DFT results

Mn$_{7}$Rh$_{8}$Sb (Pm$\bar{3}$m, cubic) was studied in r²SCAN+rVV10, where its maximum atomic magnetic moment μ$_{max}$ equals 3.85 μ_B, its saturation magnetic polarisation J$_{s}$ equals 1.60 T, its absolute spin polarisation at the Fermi level equals 58 % and its ferromagnetic stabilization energy relative to the lowest competing magnetic order equals 42 meV per magnetic atom. Ba$_{5}$Zr$_{2}$P$_{3}$ (Pc, monoclinic) was studied in DFT-r2SCAN, where its E$_{f}$ equals -0.9 eV per atom. The (111) surface of HgBeTe2 (P42/m) was studied in r²SCAN+rVV10, where its surface energy per unit area equals 0.3 J/m². MnRh$_{3}$Sb$_{4}$ (Pmc2$_{1}$, orthorhombic) was studied in r²SCAN+rVV10, where its calculated band gap equals 0.0 eV. Within r²SCAN+rVV10, lanthanum monofluoride (P321, trigonal) is found to have an E$_{f}$ of -3.0 eV per atom. Within r²SCAN+U, Zn$_{3}$VO$_{5}$ (Pmn2$_{1}$, orthorhombic) is found to have a volumetric mass density of 4.61 g cm⁻³ and an E$_{hull}$ (compound itself excluded from the hull) of 63 meV/atom. Within DFT-r2SCAN, YCo$_{2}$Cu (R$\bar{3}$m, rhombohedral) is found to have an atomic volume of 15 Å^3/atom. CaYTiNbO$_{6}$ (Cc, monoclinic) was studied in DFT-r2SCAN, where its volumetric mass density equals 5.13 g cm⁻³, its E$_{hull}$ (compound itself excluded from the hull) equals 109 meV/atom, its cohesive energy per atom equals 6.71 eV per atom and its density of states at the Fermi level equals 0.20 per eV per atom. Within a photovoltaic cell's simulation (drift-diffusion, with HSE06's gap and AMSET on r²SCAN's bands), Zn$_{3}$In$_{4}$Te$_{9}$ (C2, monoclinic) (light: sun, lifetime: 1, gap: HSE06, bands: semilocal) is found to have a PCE under solar illumination of 18.3 %, an open-circuit voltage under solar illumination of 0.75 V, a short-circuit current per unit incident power under solar illumination of 317 mA/W and a FF (solar illumination) of 77 %. Zn$_{3}$BN$_{3}$ (R$\bar{3}$, rhombohedral) was studied in DFT-r2SCAN, where its atomic volume equals 12 Å^3/atom. Ni$_{12}$Ga$_{7}$GeAs$_{4}$ (P1, triclinic) was studied in DFT-r2SCAN, where its volumetric mass density equals 8.13 g cm⁻³, its E$_{hull}$ (compound itself excluded from the hull) equals 32 meV/atom, its cohesive energy per atom equals 4.13 eV per atom and its density of states at the Fermi level equals 0.29 per eV per atom. The (11-21) surface of LuRu3B2 (P6/mmm) was studied in DFT-r2SCAN, where its workfunction equals 4.3 eV.